Simulation summary

formula & symmetry & case & method & remark & defect–dislocation binding energy for q = 0, positive for attraction [eV] & defect–dislocation binding energy for q = +1, positive for attraction [eV] & defect–dislocation binding energy for q = -1, positive for attraction [eV] \\
\hline
C1 Si1 & P6$_3$mc & N in an interstitial site at the Si core of the sessile vacancy-type Frank partial, 4H polytype, b = 1/4[0001], ξ along ⟨11-20⟩, faulted (0001) plane, lowest-energy core among those searched, 12.3 Å line length per defect & DFT-r2SCAN & this method missed its lab check in Si; the clean core has a lower form, which was corrected for & 5.22 & 5.64 & 5.31 \\